Simulation summary

K1 O8 S2 V1 (R3̄) by HSE06 → calculated energy of the lowest unoccupied state relative to the highest occupied state 3.340 eV, largest atomic spin magnetic moment 1.867 Bohr magnetons
Ag4 Al3 Ga1 Te12 Zn4 (P1) by r2SCAN → heat of formation -0.45 eV per atom